Calculations on a surface O atom (bonded to Hf, and to W of the adsorbate; 0.1 Å above the adsorbate-free surface's top heavy atom) beside reacted WCl6 (split into Cl5W (on Hf and O) and Cl (on Hf)) on a-HfO₂ (6.7 OH/nm²) (0.84 nm⁻² coverage) with r²SCAN ΔSCF on r²SCAN+rVV10 geometries (remark: its lab check passed, but had no case like this; one small patch, and a learned potential made the glass; other products may be lower) yield an initial-state part of BE(O 1s) − BE(substrate O 1s) of 2.37 eV.
Calculations on a substitutional F impurity at the O site neighboring a vacancy on the Zr sublattice (F_O–V_Zr) in zircon (ZrSiO₄) (charge -1, atom: O with 1 O at 1.49 Å and 1 Si at 1.70 Å, 1.9 Å from the defect) with r²SCAN ΔSCF (remark: such values missed their lab check) yield an O 1s initial-state CLS vs. defect-free bulk of 1.83 eV.
Calculations on an O atom (bonded to 2 Si at 1.64 to 1.67 Å with an angle of 141°; 3.4 Å from the defect's centre; 1.0 Å into the amorphous SiO2 from the Si/SiO2 interface at the channel's upper face) at a Si dangling bond (backed by three Si) (charge 0; spin moment 1 μB; 0.6 Å into the Si from the Si/SiO2 interface at the channel's upper face) in a stack of Hf₀.₅Zr₀.₅O₂ on Si(001) with an interfacial SiO₂ layer with PBEsol ΔSCF on HSE06 geometries (remark: atoms' shifts narrowly missed their lab check; one small model of the interface) yield a ΔE_IS(O 1s) relative to the mean line in defect-free amorphous SiO₂ on the channel's upper face of 0.08 eV and a screening part of the O 1s core-level binding-energy shift vs. the average line in defect-free a-SiO₂ on the channel's upper face of -0.82 eV.
Calculations on an O atom (in C3H9O4Si; bonded to 2 O) of the adsorbed product of the step O-SiMe2(OMe)* + O3 → O-SiMe(OMe)(OOOMe)* (earlier: SiMe2(OMe)2 binds at O-H and loses OMe as MeOH) on silanol-terminated SiO₂ (α-cristobalite, (101) face) with 4.9 single ≡Si–OH sites per nm² (0.61 nm⁻² coverage) with r²SCAN ΔSCF on r²SCAN+rVV10 geometries (remark: not checked against measurements; the product may have lower forms) yield an initial-state part of the O 1s shift (relative to O bonded to 2 O in gaseous O3) of -4.21 eV.